crystal & symmetry & case & theory & remark & result \\
\hline
zircon-type HfSiO$_4$ & - & point defect Ti$_{\mathrm{Hf}}$, net spin 1 μB at charge +1 and 0 μB at charge 0 & DD-r²SCAN & such values missed their lab check & effective phonon energy (charge +1, along the +1/0 configuration coordinate) 33 meV; relaxation energy (charge 0, from the geometry of charge +1) 1.67 eV; Huang Rhys factor (charge 0, from the geometry of charge +1) 43; effective phonon energy (charge 0, along the +1/0 configuration coordinate) 35 meV; emission width at 0 K (electron capture at charge +1) 0.61 eV \\
rutile SnO$_2$ & P4$_2$/mnm, tetragonal & point defect Zn$_{\mathrm{Sn}}$, net spin 1 μB at charge -1 and 0 μB at charge -2 & r2SCAN & such values missed their lab check & effective phonon energy (charge -1, along the -1/-2 configuration coordinate) 37 meV; relaxation energy (charge -2, from the geometry of charge -1) 0.53 eV; Huang Rhys factor (charge -2, from the geometry of charge -1) 9.2; effective phonon energy (charge -2, along the -1/-2 configuration coordinate) 44 meV; emission width at 0 K (electron capture at charge -1) 0.44 eV \\
rhombohedral LaAlO3 & R-3c & vacancy of Al, net spin 0 μB at charge -1 and 1 μB at charge -2 & r2SCAN & one charge is never the lowest (negative U); the spin is unsure; one vibration describes it poorly; such values missed their lab check & effective phonon energy (charge -1, along the -1/-2 configuration coordinate) 66 meV; effective phonon energy (charge -2, along the -1/-2 configuration coordinate) 37 meV \\
beta-Ga$_2$O$_3$ & C2/m, monoclinic & point defect S$_{\mathrm{O}}$, on the O site with 3 Ga neighbours at a mean 1.91 Å, net spin 0 μB at charge +4 and 1 μB at charge +3, in a metastable form at charge +4 & r2SCAN & it has rearranged away from the named sites; the same atoms are lower as another defect; one charge is never the lowest (negative U); such values missed their lab check & effective phonon energy (charge +4, along the +4/+3 configuration coordinate) 63 meV; effective phonon energy (charge +3, along the +4/+3 configuration coordinate) 29 meV \\